Computed values

At the HISS level, a-Al2O3/a-In3GaZn2O8 interface with a nearby oxygen vacancy (site in the amorphous Al2O3 film, 3.3 Å off interface 1, CN = 4 (Al)) (remark: one site in one model; shallow levels aren't counted; a lower structure may be missing) shows a Fermi-level-independent charge state in the band gap of amorphous In3GaZn2O8 of 2 e.
According to HSE06, O vacancy with added F near the amorphous HfO2/amorphous In3GaZn2O8 interface (0.5 Å from interface 2 on the amorphous In3GaZn2O8 side) (remark: one site in one model; shallow levels aren't counted) has a Fermi-level-independent charge state in the band gap of amorphous In3GaZn2O8 of 1 e.